optB88-vdW//rev-vdW-DF2 predicts that NH3* → NH2* + H* on Rh(111) already carrying 11.9 × 10¹⁴ O adatoms/cm² (1.01 nm² cell) (remark: not checked against measurements) has a ΔE_rxn (species adsorbed separately) of 1.59 eV.
DD-PBE0 + transition-state theory with r2SCAN prefactors predicts that interstitial H in amorphous Sn-Zn oxide (Sn:Zn = 1:1) (155-atom sample no. 5) (remark: a learned potential made the glass; the activation energy is too high, to judge by measurements on In-Ga-Zn oxides) has an Ea of defect diffusion in charge state +1, 100–400 °C of 1.18 eV and a base-10 logarithm of the diffusivity prefactor D0 in cm²/s in the +1 charge state, 100–400 °C of -1.8.
HISS gives an O vacancy with added 2 F near the interface of amorphous HfO2 on amorphous SiO2 (0.8 Å into the amorphous SiO2 from interface 1) (remark: one site in one model; a nearby site is lower; a lower state of another sort isn't counted; not checked against measurements) an Eb relative to 2 free F atoms (positive if bound), EF at the VBM of a-HfO2 of 4.11 eV.
PBEsol predicts that Au solute substituting for Ta at the 71° mixed dislocation with Burgers vector 1/2⟨111⟩ in Ta [Im-3m, No. 229] (Burgers vector 1/2⟨111⟩, line along ⟨111⟩, glide plane (110), one defect per 8.5 Å of line) (remark: the same calculation in r2SCAN missed its lab check) has a dislocation binding energy Eb (Eb > 0 means attraction) of 0.13 eV.
optB88-vdW//rev-vdW-DF2 gives the reaction AlF* + H* → Al* + HF* on Al-terminated D023-ZrAl3(110) (remark: the same calculation in rev-vdW-DF2 missed its lab check; a lower path, on which other bonds change too, may exist) a barrier height from the separately adsorbed reactants of 2.16 eV.
HSE06 gives a-In-Ga-Zn-O (In:Ga:Zn = 2:2:1) containing an Cl_i defect (mean over sites) (remark: a learned potential made the glass; not checked against measurements; a lower hop is often missed; one hop doesn't show how mobile it is) a smallest single-hop migration energy barrier for Cl at charge -1 of 1.41 eV.
rev-vdW-DF2 gives the reaction Pt(CH3)2(cod)(g) + 11 H2(g) → Pt(s) + 10 CH4(g) (cod: 1,5-cyclooctadiene) (remark: this method missed its lab check, putting depositions too far uphill) an electronic contribution to the reaction energy of -9.92 eV, a reaction Gibbs energy at 200 °C with all gaseous species at partial pressures of 1 bar of -7.99 eV, a reaction Gibbs energy at 300 °C with all gaseous species at partial pressures of 1 bar of -7.90 eV and a reaction Gibbs energy at 400 °C with all gaseous species at partial pressures of 1 bar of -7.76 eV.
LAK with a full core hole on r2SCAN geometries gives an O atom (neighbours Ga at 1.80 Å (which has 4 O), Zn at 1.94 Å (4 O), In at 2.09 Å (5 O)) in amorphous In-Ga-Zn oxide (In:Ga:Zn = 1:4:1) (defect-free, quenched sample 5, 1 eV broadening, energy scale calibrated to ZnO's measured peak) (remark: such values missed their lab check; a learned potential made the glass) an O K-edge absorption onset at a cross section of 0.25 Mb of 532.08 eV, an O K-edge absorption centroid position in the 528–548 eV window of 538.56 eV, an energy of the 1st of 2 peaks in the oxygen K-edge X-ray absorption spectrum of 534.2 eV and an E_peak (O K-edge XAS, 2nd of 2 peaks) of 538.1 eV.